{"compound": "I⁺ fragment ion production via e⁻ + GeHI → GeH + I⁺ + 2e⁻ in the gas phase", "method": "ωB97M-V//ωB97X-D3(BJ)", "remark": "not checked against measurements", "Eth (thermochemical, 0 K) [eV]": 13.02}
{"compound": "isolated slab with 5 metal-atom layers built from bulk P21/c ZrO2 in the (-111) orientation", "system": "after in-plane lattice relaxation, areas referred to the as-cut slab, bare surfaces", "method": "r²SCAN+rVV10", "remark": "not checked against measurements", "average surface M–O_2c bond length [angstrom]": 1.97, "mean net Bader charge of surface O coordinated to 2 metal atoms [e]": -1.20, "average surface M–O_3c bond length [angstrom]": 2.14, "mean net Bader charge of surface O coordinated to 3 metal atoms [e]": -1.33, "average surface M–O_4c bond length [angstrom]": 2.19, "mean net Bader charge of surface O coordinated to 4 metal atoms [e]": -1.36}
{"compound": "monoclinic HfO2", "space_group": "P21/c", "system": "N on O's site next to interstitial H, charge -1, spin 1/2, on the O site with 3 Hf at a mean 2.08 Å, about C1 symmetry, nucleus: Hf with 7 O at 2.05 to 2.26 Å, 5.71 Å from the atom with the most spin", "method": "DD-PBE0 on HSE06 geometries", "remark": "this charge is never the stable one", "integrated spin magnetization in the atom's Voronoi volume [electrons]": 0.011}
{"compound": "reaction C2* → 2 C* on Si-terminated hexagonal MoSi2(10-11)", "method": "r²SCAN+rVV10//rev-vdW-DF2", "remark": "not checked against measurements", "energy of reaction with all species adsorbed separately [eV]": -0.78}
{"compound": "an isolated pair of neutral Ar and Ti atoms", "system": "lowest electronic state found, classical scattering by the repulsive part of the potential, by centre-of-mass energy", "method": "scalar-relativistic LDA", "remark": "not checked against measurements", "cross section for momentum transfer at an energy of 100 eV [Å²]": 3.38, "cross section for momentum transfer at an energy of 300 eV [Å²]": 1.94, "cross section for momentum transfer at an energy of 1000 eV [Å²]": 0.935, "cross section for momentum transfer at an energy of 3000 eV [Å²]": 0.419}
{"compound": "HfSi (hafnium monosilicide)", "space_group": "Pnma", "system": "native Si interstitial (Si(i))", "method": "RPBE + transition-state theory with r²SCAN vibrations", "remark": "the same calculation in r2SCAN missed its lab check on diffusion in compounds", "base-10 logarithm of the c-axis defect diffusivity in cm²/s at 300 °C": -14.9}
{"compound": "fluorine incorporated in place of oxygen in the amorphous Ga2O3 network", "system": "+1 charge state, F as fluoride coordinated to two Ga atoms at 2.01 and 2.01 Å", "method": "DFT (r2SCAN)", "remark": "a learned potential made the glass", "harmonic frequency of the defect's highest localized mode with the host clamped [1/cm]": 405, "net Bader charge of that fluorine atom [e]": -0.80}
{"compound": "NH(ads) on RhAl(110), mixed Al–Rh termination", "system": "1.01 nm² surface supercell", "method": "r²SCAN+rVV10//rev-vdW-DF2", "remark": "not checked against measurements; the surface itself rearranges; may be far too high, as forms that rebuild the surface were set aside", "integral formation energy per adsorbate at 13.8 nm⁻², NH3(g)/H2(g) references [eV]": 0.45}
{"compound": "gaseous Ge(iPr)Cl3⁻", "system": "doublet, anion of: trichloro(isopropyl)germane", "method": "ωB97X-D3(BJ)", "lowest Hirshfeld spin population (Nα − Nβ) on one Cl atom": 0.07, "maximum Hirshfeld Nα − Nβ on one Cl atom": 0.19}
{"compound": "reaction Ni(Cp)* → Ni(cyclo[CCHCHCHCH])* + H* on Si-terminated NiSi2(111)", "method": "harmonic transition-state theory on rev-vdW-DF2", "remark": "this method missed its lab check on barriers", "log₁₀ of the forward rate constant kf (s⁻¹) at 200 °C": -4.5, "log₁₀ of the forward rate constant kf (s⁻¹) at 300 °C": -1.4, "log₁₀ of the forward rate constant kf (s⁻¹) at 400 °C": 0.8, "common logarithm of the rate constant of the back reaction in s⁻¹ per site, at 300 °C and unit coverages": -0.7}
{"compound": "gaseous V(SH)3", "system": "name: tris(sulfanyl)vanadium", "method": "binary-encounter-Bethe (BEB) theory on Hartree-Fock orbitals with an ωB97M-V threshold", "remark": "not checked against measurements; its ionization threshold is unsure; Hartree-Fock's electronic state may differ from DFT's", "maximum total ionisation cross section by electron impact [Å²]": 14.9, "position of the maximum in the electron ionisation cross-section [eV]": 64}
{"compound": "the reaction Ru(C2H5)Cp(CO)* → Ru(C2H5)(CO)* + (Cp)* on Ru(10-15)", "method": "r²SCAN+rVV10//rev-vdW-DF2", "remark": "the same calculation in rev-vdW-DF2 missed its lab check; the barrier may be too low, as DFT didn't follow the whole path; the barrier may be far too high, as the path may not begin at the reactant's lowest pose", "forward barrier Ea,fwd, referenced to the adsorbed reactant [eV]": 0.53}
{"compound": "oxygen adatom on unpassivated Ge(100) with dimers buckled in a p(2×2) pattern", "system": "coverage of 0.78 × 10¹⁴ cm⁻²", "method": "r²SCAN+rVV10", "remark": "a bond of the surface opens", "shortest interfacial O-Ge bond, adsorbate O to substrate Ge [angstrom]": 1.74}
{"compound": "dissociation step *(CH3)2NNH2 → *N(CH3)2 + *NH2 on N/Rh(111) with 6.0 N atoms per nm² already on the surface", "system": "1.01 nm² surface supercell", "method": "rev-vdW-DF2", "remark": "this method missed its lab check on clean surfaces' barriers; the layer has a lower arrangement that the search missed; the layer rearranges into a higher form than its reference, and a lower one may exist; any barrier to entering the layer is left out", "energy of the activated complex relative to the reactant in the gas phase [eV]": -1.02}
{"compound": "a-Al2O3 with a surface OH coverage of 7.2 per nm²", "system": "reaction O-H* + B2H6 → O-B2H5* + H2, 1.11 nm² supercell, gas pressure 10 Pa", "method": "transition-state theory on ωB97M-V//r²SCAN+rVV10", "remark": "r2SCAN+rVV10 missed its lab check on sticking probabilities; a higher saddle may lie on the way; includes a surface proton's move; one patch of a glass that a learned potential made; other bonds change too; the slab has a lower form", "lg(r_net / s⁻¹) per site, competing pathways excluded, T = 150 °C": -2.9, "lg(r_net / s⁻¹) per site, competing pathways excluded, T = 250 °C": -2.2, "lg(r_net / s⁻¹) per site, competing pathways excluded, T = 350 °C": -1.6, "lg(r_net / s⁻¹) per site, competing pathways excluded, T = 450 °C": -1.2}
{"compound": "hydroxylated MgO(111) substrate with 13.1 × 10¹⁴ bridging OH groups/cm²", "system": "surface O atom (bonded to 3 Mg, and to Mg of the adsorbate; level with the adsorbate-free surface's top heavy atom) beside the adsorbed product of the step O-Mg(C5H5)* + H2O → O-Mg(OH)* + CpH (earlier: MgCp2 binds at O-H and loses Cp as CpH), coverage 1.09 × 10¹⁴ cm⁻²", "method": "r²SCAN+rVV10", "remark": "the product may have lower forms", "shortest O-Mg bond distance [angstrom]": 1.99, "d_max(O–Mg) [angstrom]": 2.00, "bond length between surface O and adsorbate Mg [angstrom]": 1.88}
{"compound": "gas-phase dissociative ionization e⁻ + Zr(OMe)4(OH2) → Zr(OMe)4⁺ + H2O + 2 e⁻", "method": "PBE0-D3(BJ)//ωB97X-D3(BJ)", "remark": "not checked against measurements", "Eth (thermochemical, 0 K) [eV]": 9.17}
{"compound": "rock-salt ScP", "space_group": "Fm-3m", "system": "r2SCAN structure", "method": "PBEsol + Boltzmann transport with a constant mean free path", "remark": "the same calculation in r2SCAN missed its lab check; the mean Hall coefficient's sign depends on the scattering that is assumed", "ordinary Hall effect (OHE) coefficient at 295 K (weak field, negative for electrons) [×10⁻¹⁰ m³/C]": -4.25}
{"compound": "amorphous 1:1:4 indium-gallium-zinc oxide", "system": "In atom (bonded to 5 O; 2.77 Å from the defect) at an O vacancy (charge 0; the missing O was bonded to 1 In, 1 Ga and 1 Zn; nearest metals Ga at 1.4 Å, Zn at 1.5 Å, In at 2.8 Å, Ga at 3.3 Å and Zn at 3.5 Å)", "method": "DFT (r2SCAN)", "remark": "such values missed their lab check, which had only other elements; a learned potential made the glass", "¹¹⁵In NMR quadrupolar coupling parameter C_Q [MHz]": -104, "quadrupole asymmetry parameter η": 0.39}
{"compound": "elementary step cyclo[CH(SiI)CHCHCHCH]* → cyclo[CH(Si)CHCHCHCH]* + I* over Si-terminated RhSi(011) (MnP structure, lattice parameters b < a < c)", "method": "rev-vdW-DF2", "remark": "the saddle has no imaginary mode on a rigid slab", "I–Si distance in the transition state, breaking bond [angstrom]": 4.01, "transition-state net Bader charge of the adsorbate [e]": -0.76, "ΔZPE‡ (forward) [eV]": -0.02}
{"compound": "amorphous In-Ga-Zn oxide (In:Ga:Zn = 3:1:2)", "system": "In atom (bonded to 5 O; to 6 O without the defect; 2.39 Å from the defect) at an O vacancy holding one H (charge +1; as H on metal; the missing O was bonded to 4 In; nearest metals In at 2.0 Å, In at 2.3 Å, In at 2.4 Å, In at 2.4 Å and In at 3.4 Å)", "method": "HSE06 on r²SCAN geometries", "remark": "such values missed their lab check, which had only other elements; a learned potential made the glass; the structure isn't a minimum in HSE06; includes a lasting rearrangement of the glass", "¹¹⁵In NMR quadrupolar coupling parameter C_Q [MHz]": -132}
{"compound": "gas-phase oxidative addition Rh(MeCp) + H2O → RhH(MeCp)(OH)", "method": "ωB97M-V//ωB97X-D3(BJ)", "Eckart tunneling correction factor for the highest transition state on the singlet pathway at 100 °C": 2.7, "Eckart tunneling correction factor for the highest transition state on the singlet pathway at 200 °C": 1.8, "Eckart tunneling correction factor for the highest transition state on the singlet pathway at 300 °C": 1.5, "Eckart tunneling correction factor for the highest transition state on the singlet pathway at 400 °C": 1.3}
{"compound": "Si3N4 capped with SiO2", "system": "N atom (bonded to 3 Si at 1.73 to 1.79 Å; 4.9 Å from the defect's centre; 3.1 Å into the amorphous Si3N4 from the interface) at an O vacancy (charge 0; 0.4 Å into the amorphous Si3N4 from the interface) in a stack", "method": "hybrid DFT (HSE06)", "remark": "one small model of the interface", "N IAO charge (ground state) [e]": -1.10}
{"compound": "a-In-Ga-O (cation ratio In:Ga = 1:5)", "system": "O atom (bonded to 3 Ga; 2.70 Å from the defect) at interstitial H (charge -1; as H on metal; nearest metals Ga at 1.5 Å, Ga at 2.5 Å, In at 2.5 Å, Ga at 3.0 Å and Ga at 3.2 Å)", "method": "DFT (r2SCAN)", "remark": "not checked against measurements; a learned potential made the glass; usually not the lowest form at this charge; includes a lasting rearrangement of the glass; without the cell's charged background, about 0.2 eV higher per unit of positive charge; with the core hole its sign may differ", "O 1s XPS binding energy shift (initial-state approximation) referenced to the mean of all O sites in the defect-free film [eV]": -0.19, "initial-state O 1s core-level shift (CLS) from the same atom's binding energy in the pristine structure [eV]": 0.10}